Calculated properties

Calculations on the polar Pca2₁ phase of Hf0.5Zr0.5O2 with 6.25 cat.% Tm and compensating vacancies on 1.56% of O sites (σ = 0, Hf15Zr15Tm2O63 SQS (one configuration), monodomain, direction 1 = longest axis, direction 3 = +P defined from the fluorite structure) with LDA (remark: not checked against measurements) yield an elastic constant C44 of 85 GPa, an elastic constant C55 of 86 GPa and an elastic constant C66 of 122 GPa. Calculations on the polar Pca2₁ phase of Hf0.75Zr0.25O2 with 6.25 cat.% Mg and compensating vacancies on 3.12% of O sites (σ = 0, Hf23Zr7Mg2O62 SQS (one configuration), monodomain, direction 1 = longest axis, direction 3 = +P defined from the fluorite structure) with PBEsol (remark: not checked against measurements) yield an elastic constant C44 of 74 GPa, an elastic constant C55 of 77 GPa and an elastic constant C66 of 103 GPa. With r²SCAN+rVV10, we obtain for ZrO2:(Y,W) in the polar Pca2₁ phase, on 6.25% and 3.12% of cation sites respectively (σ = 0, Zr29Y2WO64 SQS (one configuration), monodomain, direction 1 = longest axis, direction 3 = +P defined from the fluorite structure) (remark: not checked against measurements) an elastic constant C44 of 85 GPa, an elastic constant C55 of 84 GPa and an elastic constant C66 of 120 GPa. Calculations on HfO2:(Sr,W) in the polar Pca2₁ phase, on 3.12% and 3.12% of cation sites respectively (σ = 0, Hf30SrWO64 SQS (one configuration), monodomain, direction 1 = longest axis, direction 3 = +P defined from the fluorite structure) with HSE06 (remark: not checked against measurements) yield an elastic constant C44 of 93 GPa, an elastic constant C55 of 79 GPa and an elastic constant C66 of 124 GPa. Calculations on polar orthorhombic HfO2 (space group Pca2_1) with 6.25% of the cations replaced by Sc and 3.12% of the anions replaced by H (σ = 0, Hf30Sc2O62H2 SQS (one configuration), monodomain, direction 1 = longest axis, direction 3 = +P defined from the fluorite structure) with PBEsol (remark: not checked against measurements) yield an elastic constant C44 of 86 GPa, an elastic constant C55 of 89 GPa and an elastic constant C66 of 126 GPa. With PBEsol, we obtain for polar orthorhombic (Pca21) ZrO2 with Ca on 6.25% of the cation sites and compensating vacancies on 3.12% of the O sites ((001) film at 0% biaxial strain, one quasi-random Zr30Ca2O62 cell, single domain, axis 1 the long one and 3 along the polarization as counted from fluorite) (remark: not checked against measurements; the polar phase is strongly distorted) an elastic constant C44 of 68 GPa, an elastic constant C55 of 60 GPa and an elastic constant C66 of 79 GPa. With r²SCAN+rVV10, we obtain for polar orthorhombic (Pca21) HfO2 with Al on 3.12% of the cation sites and H on 1.56% of the anion sites (stress-free, one quasi-random Hf31AlO63H cell, single domain, axis 1 the long one and 3 along the polarization as counted from fluorite) (remark: not checked against measurements) an elastic constant C44 of 98 GPa, an elastic constant C55 of 94 GPa and an elastic constant C66 of 137 GPa. With r2SCAN, we obtain for Sn-alloyed polar Pca2₁ ZrO2 with Sn on 6.25% of cation sites ((111) film, -2% biaxial strain, Zr30Sn2O64 SQS cell, single domain, axis 1 = long axis, axis 3 ∥ P (fluorite reference)) (remark: not checked against measurements) an elastic constant C44 of 89 GPa, an elastic constant C55 of 90 GPa and an elastic constant C66 of 130 GPa.